Sc2YAlN4 (P3m1) by SevenNet-l3i5 (machine-learned potential) -> G_Hill 35.73 GPa, modulus of elasticity (Hill average) 97.50 GPa, elastic constant C11 195.0 GPa, elastic constant C12 128.3 GPa, elastic constant C13 113.1 GPa, elastic constant C33 106.8 GPa